According to r2SCAN + spin-orbit coupling, RbK2PbCl5 (Immm) has a spin-orbit-induced spin splitting in the valence band of 0.00 meV, a linear spin-splitting coefficient for holes of 0.00 eV Å, a magnitude of the conduction-band spin splitting of 0.00 meV and a spin-splitting coefficient α for conduction electrons of 0.00 eV Å.

According to r2SCAN, Hf$_2$CuZn$_{16}$ (R3m) has a volume-normalized absorption cross section of a small nanosphere in water (400–700 nm) of 10 μm²/μm³ and a volume-normalized absorption cross section of a small nanosphere in water (700–1350 nm) of 4.9 μm²/μm³.

At the r2SCAN level, B11 ZrAg (P4/nmm) shows an ε$_2$^inter(0.5 eV) of 55, an ε$_2$^inter(0.75 eV) of 37, an ε$_2$^inter(1 eV) of 33, an ε$_2$^inter(1.25 eV) of 31, an ε$_2$^inter(1.5 eV) of 26 and an ε$_2$^inter(2 eV) of 26.

At the r2SCAN level, Tl$_3$BS$_3$ (P2$_1$/m) shows an elastic stiffness C44 of 5.8 GPa, an elastic stiffness C55 of 5.6 GPa, an elastic stiffness C66 of 6.4 GPa, an elastic stiffness C15 of 0.6 GPa, an elastic stiffness C25 of 0.5 GPa and an elastic stiffness C35 of -2.5 GPa.

According to r2SCAN, Ba$_2$InHfO$_6$ (Fm$\bar{3}$m) has a highest pure quadrupole resonance frequency of oxygen of 0.510 MHz.

According to r2SCAN, Zr$_2$CoH$_5$ (P4/ncc) has a shear elastic modulus of 76.6 GPa, an E of 195 GPa, a Poisson ratio of 0.27, a D$_{calc}$ of 6.10 g/cc, a modulus of hydrostatic compression of 144 GPa and a universal anisotropic index of 0.08.

According to r2SCAN, Cr$_4$Mn$_2$Zn$_3$C$_3$ (C2/c) has a nearest-neighbour bond length d(Cr–C) of 1.97 Å, a nearest-neighbour bond length d(Mn–C) of 2.01 Å and a nearest-neighbour bond length d(Mn–Zn) of 2.69 Å.

According to r2SCAN, YCo$_2$Al$_2$ (I4/mmm) has an yttrium 4d occupation number per atom of 2.0, a centre of gravity of the occupied Y 4d states with respect to the Fermi energy of -2.26 eV, a cobalt 3d occupation number per atom of 8.0, a centre of gravity of the occupied Co 3d states with respect to the Fermi energy of -1.46 eV, an aluminum 3p occupation number per atom of 2.3 and a centre of gravity of the occupied Al 3p states with respect to the Fermi energy of -2.67 eV.

According to r2SCAN, MgTi$_2$CrIr$_2$Al$_2$ (P$\bar{4}$m2) has a Drude plasma energy ħΩ_p of 1.23 eV, a square root of the mean-square Fermi velocity of 2.10 ×10⁵ m/s, a figure of merit ρ$_{0λ}$ of 74.6 ×10⁻¹⁶ Ω m², a lowest plasma frequency ω$_p$ of 0.75 eV, a highest plasma frequency ω$_p$ in any direction of 1.41 eV and a ρλ product along the best axis of 57.6 ×10⁻¹⁶ Ω m².

According to r2SCAN+U, CuCr$_2$O$_4$H (P$\bar{6}$m2) has an electron effective mass of 1.60 m0.

According to HSE06, Ca5Sb2 (C2/c) has a calculated band gap of 0.00 eV.

According to r2SCAN+U, Na$_4$Ni$_3$Sb$_2$O$_{10}$ (C2/m) has a mean atomic volume of 11.4 A^3/atom.

According to r2SCAN, YMg$_2$Al$_2$ (I4/mmm) has an ε$_2$^inter(3 eV) of 17 and an ε$_2$^inter(5 eV) of 4.1.

According to r2SCAN shifted to the HSE06 gap + spin-orbit coupling, KLuPo$_2$ (P6$_3$/mmc) has a refractive index for 589 nm light polarised normal to the c axis of 3.86 and a c-axis refractive index at 589 nm of 3.30.

At the r2SCAN+U level, Cs$_2$TlMoF$_6$ (Fm$\bar{3}$m) shows an elastic stiffness C11 of 76.8 GPa, an elastic stiffness C12 of 19.6 GPa and an elastic stiffness C44 of 7.6 GPa.

At the HSE06 level, FrCu$_3$SeS (P3m1) shows a calculated band gap of 2.63 eV.